First-principles data

Task: estimate the transition-state theory on rev-vdW-DF2//r2SCAN+rVV10 result for trimethoxy(propyl)silane adsorbed on amorphous SiO$_2$ film surface with an areal OH density of 4.1/nm² (supercell area 1.45 nm², p$_{gas}$ = 10 Pa) (remark: not checked against measurements; one patch of a glass that a learned potential made; the slab has a lower form).
Answer: log10 of the equilibrium fractional coverage by the intact molecule, ignoring reactions (250 °C) -4.2